Calculated properties

Within r2SCAN meta-GGA, triclinic MgPb$_{3}$TeS$_{2}$Se (P1) (at p = 1 GPa) is found to have a volume per atom of 27.0 Å³/atom.
Within HISS, hexagonal Pd$_{2}$BiTe (P-6m2) (+2.4% strain applied along the [1-100] axis) is found to have a volume per atom of 21.8 Å³/atom.